compound; space group; case; functional; remark; ΔHf [eV atom⁻¹]
tetragonal Cu2Bi2O2SSe; P4mm; 2D slab, 1 layer thick; r2SCAN+rVV10; -; -0.56
Fe8Co5Ni3; P4mm; -; r²SCAN; -; -0.13
W2Si; P-31m; -; PET-OMat-S (machine-learned potential); -; 0.55
tetragonal Mg4Au3Ga; P4/mmm; -; r²SCAN; -; -0.49
AlGa3S4I4; Cm; -; BEEF-vdW; -; -0.80
hexagonal SmPdZn; P-62m; -; GGA-PBEsol; -; -0.62
Zn5Te3Se2; C2; -; optB88-vdW; doubtful: it includes the strain energy of another functional's geometry; -0.54
tetragonal MnCo3Al2; P4/mmm; -; PET-OMat-S (machine-learned potential); -; -0.42
ZrTaPtGe2; Cm; -; r²SCAN; -; -0.60
IrCuAl2; Cmme; -; r²SCAN; -; -0.74
orthorhombic Rh4CuNi3Al4; Amm2; -; GGA-PBEsol; -; -0.24
TaMo4Se10; P1; -; r²SCAN; doubtful: it includes the strain energy of another functional's geometry; -0.77
hexagonal Cu3In; P63/mmc; -; SevenNet-l3i5 (machine-learned potential); -; -0.01
Zr3NbCu2; P4/mmm; -; r²SCAN; -; -0.03
tetragonal Zr3TiCu2Au6; I4mm; -; GGA-PBEsol; -; -0.48
trigonal Mg6Pt2Ag; P-3m1; -; GGA-PBEsol; -; -0.46
rhombohedral HfBiTe; R-3m; -; r²SCAN; doubtful: it includes the strain energy of another functional's geometry; -0.47
monoclinic Sr3CaO12; C2; -; MACE-MPA-0 (machine-learned potential); -; -1.60
orthorhombic Hf2ZrAlN; Cmc21; -; HSE; -; -1.04
monoclinic Zr4Mo3WSi4; C2/m; -; GGA-PBEsol; -; -0.68
monoclinic HfZr5N5; C2/m; -; PET-OMat-S (machine-learned potential); -; -1.68
rhombohedral RuRh4; R-3m; -; OFR2; doubtful: it includes the strain energy of another functional's geometry; 0.01
monoclinic Li6Ac2As3P; Cm; -; r2SCAN+D3(BJ)-ATM; -; -1.17
Ta4Rh5In; P4/mmm; -; WC; doubtful: it includes the strain energy of another functional's geometry; -0.46
tetragonal Hf4TaN4; I4/m; -; WC; doubtful: it includes the strain energy of another functional's geometry; -1.86
monoclinic BeAg2SnTe2S2; C2; -; SCAN; doubtful: it includes the strain energy of another functional's geometry; -0.33
orthorhombic Ti5VSn2O2; Amm2; -; r²SCAN; -; -1.23
Ir4SiGe; Pmn21; -; vdW-DF3-opt2; doubtful: it includes the strain energy of another functional's geometry; -0.26
GaAl2Te3; C2/m; -; rVV10; -; -0.37
orthorhombic Zr2CoNiGe2; Pmc21; -; PET-OMat-S (machine-learned potential); -; -0.74
orthorhombic Zr4Ru3Rh; Amm2; -; HSE; -; -0.77
trigonal La2S2Po; P-3m1; -; r²SCAN; -; -2.26